Computed values

## tetragonal SrTiO3 in I4/mcm, Os on Ti's site, charge 0, spin 1, about C1 symmetry, nucleus: Ti with 6 O at 1.89 to 2.02 Å, 3.94 Å from the atom with the most spin
HSE06 results
remark: not checked against measurements; some of the distortion may be the host's own
⁴⁷Ti quadrupolar coupling constant: 8.09 MHz
EFG asymmetry (V_xx − V_yy)/V_zz: 0.42